Q: What does TASK give for O10 Sn1 Ti4 (space group No. 2)?
A: The computed VBM–CBM gap is 2.73 eV.

Task: estimate the r2SCAN result for double perovskite Ba2ZnMoO6.
Answer: net magnetization 0.00 μB per atom

Task: estimate the B3LYP result for Ba7 Ni1 O48 Ta16 (space group No. 5) (NSP calculation).
Answer: E_f -3.22 eV/atom

Q: What does r²SCAN+rVV10 give for Cd5Te4S (space group Imm2)?
A: The crystal density is 5.66 g/cm³, the E_compound − E_competing phases is 17 meV per atom and the cohesion energy is 2.53 eV/atom.

Q: What does r2SCAN give for ZrFe4Al (space group F-43m)?
A: The net magnetization is 1.25 μB per atom.

Task: estimate the r2SCAN result for Al1 O7 Sb1 Sr3 (space group No. 107).
Answer: crystal density 5.52 g/cm³, E_compound − E_competing phases 50 meV per atom and cohesion energy 5.39 eV/atom

Q: What does r2SCAN give for a (11-22) slab of Si3 Ti4 V1 (space group No. 162)?
A: The surface energy γ is 2.23 J m⁻².

Task: estimate the r2SCAN result for the (151) surface of Nb5B6 (space group Cmmm).
Answer: surface energy γ 3.08 J m⁻²